Calculated properties

formula & space group & case & method & result \\
\hline
I$_{6}$KMnSb & P312 & (11$\bar{2}$0) face, 3.8 Å slab & PBEsol+DMFT & largest lasting magnetic moment of any d shell in the paramagnetic regime 4.858 μ_B; largest instantaneous d-shell magnetic moment 4.872 μ_B \\
K$_{3}$S$_{4}$W & I$\bar{4}$3m & - & HSE06 & density of electronic states g(E) within roughly 0.2 eV on either side of the Fermi level 0.589 states/eV per atom \\
SrCeI$_{4}$ & C2/c & (100) face, 4.2-Å-thick slab & PBEsol & specific surface energy 0.33 J m-2 \\
As$_{2}$K$_{3}$Na$_{2}$Rb & P3m1 & - & HLE16 & m$_{h}$* (harmonic average over directions) 1.195 m₀ \\